- the Σ5 (310)[001] symmetric tilt grain boundary in bcc Mo, pulled along its normal at 0 K with the lateral lattice held, 52-site bicrystal 5.2 Å across at its narrowest with boundaries 13 Å apart, 450 eV cutoff, strain counted from the clean bicrystal's length: DFT (r2SCAN) distance between the Mo-Mo neighbours that the load stretches most (at the highest stress) 2.85 Å, radius of the largest void, to the nearest nucleus (at the highest stress) 2.2 Å, largest lateral slip between neighbouring atoms (at the highest stress) 0.1 Å